With mBEEF, we obtain for a neutral Pb-on-S antisite in Pb5S2Se3 (C2/m) (30-atom cell, from the pure elements) (remark: doubtful: it includes the strain energy of another functional's geometry) an energy of formation of 3.07 eV.

With r2SCAN, we obtain for a neutral Ge-on-Si antisite (site 1 of 7) in Ge3Si7C2 (P3m1) (36-atom cell, from the pure elements) an energy of formation of 0.17 eV.

With OFR2, we obtain for the neutral Ga self-interstitial in triclinic Ga₅HfMg₂ (P1̄) (32-atom cell, chemical potentials of the pure elements) (remark: doubtful: it includes the strain energy of another functional's geometry) an energy of formation of 1.09 eV.

Calculations on neutral O in an interstitial position in hexagonal Ir₂B₃ (P6₃/mmc) (supercell of 70 atoms, under iridium-rich conditions) with HSE06 (remark: doubtful: it includes the strain energy of another functional's geometry) yield an energy of formation of -0.79 eV.

With PBEsol, we obtain for the neutral Pd self-interstitial in tetragonal In₂Pd (I4/mcm) (supercell of 24 atoms, under indium-rich conditions) an energy of formation of 1.79 eV.

Calculations on a neutral Pt vacancy in PtCu6 (R-3m) (28-atom cell, Cu-rich) with r2SCAN+SOC (remark: doubtful: it includes the strain energy of another functional's geometry) yield an energy of formation of 1.08 eV.

Calculations on a neutral C interstitial in MgTi2Pt2 (P4/mbm) (30-atom cell, from the pure elements) with r2SCAN+SOC (remark: doubtful: it includes the strain energy of another functional's geometry) yield an energy of formation of 0.05 eV.

With r2SCAN, we obtain for the neutral Ge vacancy (site 2 of 2) in trigonal Y₂Ge (P31m) (supercell of 27 atoms, under yttrium-rich conditions) an energy of formation of 1.04 eV.

With HSE06, we obtain for neutral antisite Sr on the La sublattice (site 1 of 2) in monoclinic La₃Sr₃Si₄ (C2) (30-atom cell, chemical potentials of the pure elements) (remark: doubtful: it includes the strain energy of another functional's geometry) an energy of formation of 0.99 eV.

With PBEsol, we obtain for the neutral Ca vacancy in rhombohedral BiCaBaBr (R3̄m) (32-atom cell, chemical potentials of the pure elements) an energy of formation of 3.73 eV.

With PET-OMat-S (machine-learned potential), we obtain for a neutral Ag-on-Sn antisite (site 1 of 2) in AgSn4Sb5 (I4/mmm) (50-atom cell, from the pure elements) an energy of formation of 0.21 eV.

With PET-OMat-S (machine-learned potential), we obtain for the neutral Nb vacancy (site 2 of 3) in trigonal Nb₁₀Si₇ (P3̄1m) (supercell of 34 atoms, under niobium-rich conditions) an energy of formation of 2.25 eV.